DFT results

C (Fd-3m), Zr on C's site, neutral, 1e20 defects/cm³ / PBEsol (partly with r2SCAN force constants) + T-matrix and Boltzmann transport (remark: the same calculation in r2SCAN missed its lab check; from a small supercell, whose images affect the defect strongly) / average phonon-defect scattering rate at 4 THz: 6.3 ns⁻¹ / average phonon-defect scattering rate at 6 THz: 320 ns⁻¹ / average phonon-defect scattering rate at 8 THz: 370 ns⁻¹ / average phonon-defect scattering rate at 12 THz: 85 ns⁻¹ / average phonon-defect scattering rate at 16 THz: 160 ns⁻¹ / average phonon-defect scattering rate at 24 THz: 150 ns⁻¹
gaseous Si(OH)3, name: trihydroxosilicon / binary-encounter-Bethe (BEB) theory on Hartree-Fock orbitals with an ωB97M-V threshold (remark: not checked against measurements) / Maxwellian-averaged ionization rate coefficient at an electron temperature of 2 eV: 2.4e-16 m³/s / Maxwellian-averaged ionization rate coefficient at an electron temperature of 3 eV: 1.5e-15 m³/s / Maxwellian-averaged ionization rate coefficient at an electron temperature of 5 eV: 8.6e-15 m³/s / Maxwellian-averaged ionization rate coefficient at an electron temperature of 10 eV: 4.6e-14 m³/s
anatase TiO2 with 1 La for Ti and 1 Cl for O in 8 formula units, lowest arrangement found, stress-free, space group Cm, the ideal anatase cell's axes a ≤ b, single domain at 0 K and fixed strain / r2SCAN+rVV10 with PBEsol's Born charges and ε∞ (remark: this method missed its lab check; the anatase cell is partly reconstructed; its symmetry isn't settled) / ΔD/(ε_0 ΔE) along a between E = ±1 MV/cm: 33.8 / induced polarization P_ind (1 MV/cm, E ∥ a): 2.90 μC/cm² / capacitive energy density at an a-axis electric field of 1 MV/cm: 1.45 J/cm³
gas-phase reaction Al(CF3)3 → Al(CF3)2 + CF3 / ωB97M-V//PBE0-D3(BJ) (remark: not checked against measurements) / bond dissociation enthalpy at 298 K: 320.9 kJ mol⁻¹ / reaction Gibbs free energy at 298 K and 1 bar: 266 kJ mol⁻¹ / reaction Gibbs free energy at 500 K and 1 bar: 227 kJ mol⁻¹ / reaction Gibbs free energy at 700 K and 1 bar: 188 kJ mol⁻¹
dehydrated amorphous SiO2 surface exposing strained silicon atoms and bearing 1.4 free OH groups per square nanometer, N atom (bonded to 3 Si, and to Si of the surface) of intact adsorbed trisilylamine, adsorbed at a surface density of 0.69 × 10¹⁴ per cm² / HSE06 ΔSCF on r2SCAN+rVV10 geometries (remark: not checked against measurements; one small patch, and a learned potential made the glass; the surface is metastable, as it has a lower form; at best metastable, as a reacted form is lower) / nitrogen 1s core-electron binding energy shift (ΔCEBE) from N bonded to 3 Si in gaseous SiH3(NSi2H6): 1.55 eV
chlorine-covered silicon (001)-2×1 surface containing rebonded SB steps, reaction SiCl2(g) + Cl* → SiCl3* (insertion in a surface bond) at a surface Si atom that is rebonded to a step, A = 4.73 nm² per surface cell / r2SCAN+rVV10 / transition-state interatomic distance of the Si–Si bond made in the reaction: 2.63 Å / d(Si–Cl) at the TS (bond formed): 2.35 Å / d(Si–Cl) at the TS (bond cleaved): 2.33 Å / lower bound on the imaginary mode frequency at the first-order saddle point: 151 cm-1
the gas-phase reaction Al(dmap)Cl2 → AlCl2 + dmap, dmap: 1-dimethylamino-2-propoxide / r2SCAN-D4//PBE0-D3(BJ) (remark: not checked against measurements) / molar enthalpy of reaction at 298 K: 551.4 kJ mol⁻¹
InGaZnO4 with an amorphous structure, Zn atom (bonded to 4 O; 2.86 Å from the defect) at an O vacancy holding one H (charge +1; as H on metal; the missing O was bonded to 1 In, 1 Ga and 2 Zn; nearest metals Zn at 2.1 Å, Ga at 2.1 Å, In at 2.1 Å, Zn at 2.3 Å and Zn at 3.3 Å) / r2SCAN (remark: such values missed their lab check; a learned potential made the glass) / ⁶⁷Zn quadrupolar coupling constant C_Q: 21.8 MHz / EFG asymmetry parameter η: 0.48
H adatom on the Si-terminated NiSi2(111) surface, 5 H adatoms per cell (9.8 nm⁻²), the most weakly bound one in its preferred site while the rest remain adsorbed / rev-vdW-DF2 / H vib. freq. (fixed host, min. of 3 modes): 476 cm-1 / frequency ν of the second stiffest of the three localized H modes with the host held fixed: 654 cm-1 / largest of the three hydrogen vibration frequencies in the rigid-lattice approximation: 1744 cm-1
CH3NH2 adsorbed on W(110) / r2SCAN+rVV10//rev-vdW-DF2 (remark: the same calculation in rev-vdW-DF2 missed its lab check on binding energies) / Gibbs free energy change on adsorption (harmonic) at 200 °C and 10 Pa: -0.28 eV / Gibbs free energy change on adsorption (harmonic) at 300 °C and 10 Pa: -0.04 eV / Gibbs free energy change on adsorption (harmonic) at 400 °C and 10 Pa: 0.21 eV
gas-phase dissociative ionization e⁻ + ZnCl2(py) → ZnCl(py) + Cl⁺ + 2 e⁻, py: pyridine / B2GP-PLYP-D3(BJ)//ωB97X-D3(BJ) (remark: not checked against measurements) / 0 K thermochemical threshold energy: 17.60 eV
alpha-Al2O3 (R-3c), interstitial W / r2SCAN (remark: the guest may have taken a host atom's site) / Bader charge of the W atom in charge state +5: 2.85 e / Bader charge of the W atom in charge state +4: 2.43 e / Bader charge of the W atom in charge state +3: 1.96 e
second intermediate in the aqueous cleavage of the Si-O bond of SiH-O at a corner of the cage Si4O6, whose other corners bear H (a cluster model of hydrogen silsesquioxane) by water (helped by H3PO4), 3 further explicit waters, etchant at 1 mol/L, associative path; at this point: adduct / ωB97M-V/SMD//B3LYP-D4 / Si(central)–O(leaving) Wiberg index: 0.53 / IAO net charge q(Si) of the central atom: 1.55 e / IAO partial charge of the leaving oxygen atom: -1.00 e
Re–Br bond cleavage on electron attachment to gas-phase ReBr giving Br⁻ and neutral Re / B2GP-PLYP-D3(BJ)//ωB97X-D3(BJ) (remark: not checked against measurements; a ground state's spin is unsure) / 0 K thermochemical threshold energy: -0.72 eV
reaction Mo((CH3)3CN)2(N(CH3)2)* → Mo((CH3)3CN)(N(CH3)2)* + (CH3)3CN* on Mo(321) / rev-vdW-DF2 / molybdenum-nitrogen distance in the activated complex (bond being broken): 3.24 Å / absolute value of the transition-state imaginary frequency, frozen slab: 71 cm-1 / net Bader charge of the adsorbate at the transition state: -1.81 e / ΔZPE‡ (forward): -0.03 eV
wurtzite AlN (P6_3mc), Au_Al center, charge state +1, 3 unpaired electrons, free-carrier scattering neglected, defect concentration 1 × 10²⁰ cm⁻³ / PBEsol (partly with r2SCAN force constants) + T-matrix and Boltzmann transport (remark: the same calculation in r2SCAN missed its lab check on dopants that give free carriers; the defect's scattering is probably a little low; leaves out scattering by the defect's spin or reorientation; from a small supercell, whose images affect the defect strongly) / κ_L (⊥ c, 300 K): 104 W m⁻¹ K⁻¹ / lattice contribution to the thermal conductivity in the c direction at 300 K: 113 W m⁻¹ K⁻¹
substitutional defect C_Cl in an unsupported BiOCl sheet one monolayer thick / rev-vdW-DF2 (remark: one charge is never the lowest in HSE06 (negative U); its spin or shape changed in this method; such values missed their lab check) / transition level ε(-/2-) measured from the VBM: 1.97 eV / transition level ε(-/2-) measured down from the CBM: 0.78 eV / charge-state transition energy E(-1/-2) on the absolute vacuum scale: -5.69 eV
polar orthorhombic (Pca21) ZrO2 with Cr on 18.8% of the cation sites and compensating vacancies on 4.69% of the O sites, stress-free, one quasi-random Zr26Cr6O61 cell / r2SCAN+rVV10 (remark: the polar phase is strongly distorted) / V per cation: 33.13 Å^3 / mean polar off-site displacement of the anion sublattice from fluorite: 0.182 Å / net spin moment per supercell from a spin-parallel start: 18 μB
pristine TiN(100), surface Ti atom (bonded to 5 N, and to O of the adsorbate; 0.1 Å above the adsorbate-free surface's top heavy atom; one of 2 alike) beside intact adsorbed O2, adsorbed at a surface density of 0.86 × 10¹⁴ per cm² / PBEsol ΔSCF on r2SCAN+rVV10 geometries (remark: its lab check passed, but had no case like this) / Ti 2p3/2 BE shift from the substrate signal: 0.44 eV
the gas-phase dissociation SiF3(OAc) → SiF2(OAc) + F / r2SCAN-D4//ωB97X-D3(BJ) (remark: not checked against measurements) / 0 K bond dissociation energy: 6.82 eV
hydroxylated m-ZrO2(-111) surface (4.5 bridging OH/nm²), 3-hexyne adsorbed, A = 1.33 nm² per cell / ωB97M-V//r2SCAN+rVV10 (remark: not checked against measurements) / adsorption energy for molecular (undissociated) adsorption, negative if favorable: -0.86 eV
gaseous WOF⁺, triplet, cation of: fluorooxotungsten / ωB97X-D3(BJ) / W Hirshfeld charge: 1.25 e / O Hirshfeld charge: -0.15 e / F Hirshfeld charge: -0.11 e / Hirshfeld spin population ρ_spin(W): 1.97 / Hirshfeld spin population ρ_spin(O): -0.04 / Hirshfeld spin population ρ_spin(F): 0.07
bare Ru(0001) surface, C atom (bonded to H, O and C, and to 2 Ru of the surface) of intact adsorbed butanal, adsorbed at a surface density of 0.99 × 10¹⁴ per cm² / RPBE ΔSCF on r2SCAN+rVV10 geometries (remark: its lab check passed, but had no case like this) / C 1s core-level binding energy relative to E_F (calibrated against one experimental peak): 285.55 eV
the aqueous cleavage of the Si-O bond of Si(OH)3-OSO2OH (a cluster model of SiO2 in sulfuric acid) by acid hydrolysis with H3O⁺, 3 further explicit waters, etchant at 1 mol/L, associative path / PBE0-D3(BJ)/SMD//B3LYP-D4 (remark: this method missed its lab check; probably too high, as the hydronium must stay beside the bond) / largest free energy barrier at 25 °C measured from the reactants or any preceding minimum: 32.8 kJ mol⁻¹ / base-10 logarithm of the per-bond Eyring rate in s⁻¹ at 25 °C and an etchant concentration of 1 mol L⁻¹: 7.0